Compound & Space group & Case & Functional & Volume [Å³ per atom] \\
\hline
GeSc2SeTe3 & Imm2 & +1.6% uniaxial strain along [010] & PBE & 29 \\